Simulation summary

Within HISS, Ba2Zn4Al2SiGe (Amm2, no. 38) is found to have a density of states within about 0.4 eV of the Fermi energy of 0.239 states/eV per atom and a highest zone-center phonon frequency of the computed cell of 342.4 cm⁻¹.
Within HSE06+D3(BJ), NbWMo2Se8 (Pmm2, no. 25) is found to have a density of states within about 0.4 eV of the Fermi energy of 0.208 states/eV per atom.